Computed values

compound & case & method & remark & result \\
\hline
initially bare monoclinic HfO2(-111), then modified (O replaced by 2 Br: 0.8 per nm²) & recoil ejection of Br from the surface, kick along the outward normal to the Br atom, which has 2 Br-Hf bonds to the surface and lies 0.20 Å below the highest atom, 1.31 nm² cell at 0 K, one trajectory after a recoil of 5.881 eV & r²SCAN molecular dynamics & the fragment may still share charge with the slab where its flight was stopped & local magnetic moment in the atomic spheres of the Br at 129.37 fs 0.00 Bohr magnetons \\
clean Si(100)-p(2×2) buckled-dimer surface after addition of 0.8 HBr per nm² & recoil ejection of Br from the surface, PKA: outermost Br with 1 Br–Si bond to the surface, E$_{PKA}$ = 4.988 eV, direction: outward normal, cell: 1.18 nm², temperature: 0 K, one trajectory & r²SCAN molecular dynamics & - & local magnetic moment in the atomic spheres of the Br at 16.19 fs 0.00 Bohr magnetons; local magnetic moment in the atomic spheres of the Br at 33.79 fs 0.00 Bohr magnetons; local magnetic moment in the atomic spheres of the Br at 53.59 fs 0.00 Bohr magnetons; local magnetic moment in the atomic spheres of the Br at 77.79 fs 0.00 Bohr magnetons; local magnetic moment in the atomic spheres of the Br at 106.39 fs 0.38 Bohr magnetons; local magnetic moment in the atomic spheres of the Br at 141.59 fs 0.40 Bohr magnetons \\